First-principles data

[DFT (PBE)] AuInO (Cmme), -3% biaxial strain in the (100) plane: density of states N(E) averaged over approximately E_F ± 0.2 eV = 0.089 states/eV per atom
[DFT (PBE)] Pt2IrPd3Ge3 (Pm), -3% biaxial strain in the (010) plane: density of states N(E) averaged over approximately E_F ± 0.2 eV = 0.287 states/eV per atom
[DFT (PBE)] B2 GaNi: density of states N(E) averaged over approximately E_F ± 0.2 eV = 0.450 states/eV per atom, shear modulus (VRH average) = 41.32 GPa, Hill Young's modulus E_H = 113.6 GPa, c11 = 171.2 GPa, c12 = 141.7 GPa, c44 = 79.70 GPa
[rSCAN] hexagonal close-packed tantalum: density of states N(E) averaged over approximately E_F ± 0.2 eV = 1.222 states/eV per atom, average electron speed at the Fermi level = 5.070 10⁵ m/s
[optB88-vdW] CoGe2 (P-3m1), at 4 GPa: density of states N(E) averaged over approximately E_F ± 0.2 eV = 0.621 states/eV per atom, average electron speed at the Fermi level = 3.927 10⁵ m/s
[WC] fluorite-type cobalt disilicide: density of states N(E) averaged over approximately E_F ± 0.2 eV = 0.344 states/eV per atom, average electron speed at the Fermi level = 7.521 10⁵ m/s
[r2SCAN meta-GGA] Hf3CeSi4 (Pm), -0.5% uniaxial strain along [100] (remark: doubtful): density of states N(E) averaged over approximately E_F ± 0.2 eV = 0.566 states/eV per atom
[DFT (PBEsol)] Ir2TiHfSi4 (Pm), -2% uniaxial strain along [010]: density of states N(E) averaged over approximately E_F ± 0.2 eV = 0.549 states/eV per atom, strain-induced change in total energy = 2.748 meV per atom, uniaxial tensile stress (negative in compression) = -2.808 GPa